| formula | case | method | remark | nuclear quadrupole interaction constant C_Q(¹¹⁵In) [MHz] | EFG asymmetry parameter η |
|---|---|---|---|---|---|
| a-InGaO (In:Ga = 2:1) | In atom (bonded to 5 O; 3.78 Å from the defect) at an O vacancy holding two H (charge 0; as two H on metals; the missing O was bonded to 1 In and 2 Ga; nearest metals Ga at 1.9 Å, Ga at 2.0 Å, In at 2.5 Å, In at 3.1 Å and In at 3.3 Å) | DFT-r2SCAN | such values missed their lab check, which had only other elements; a learned potential made the glass | 301 | 0.47 |